First-principles data

a layer of Si3Ge5 on +0%-strained GaAs, starting with the anion plane was studied in LDA (remark: positive if it keeps its carrier in the second material), where its CBO equals -0.110 eV. Within LDA, MgZn3Se3Te on In2PAs at −0.3% strain, cation first, with As–Zn pairs (remark: positive if it keeps its carrier in the second material) is found to have a CBO of 0.283 eV.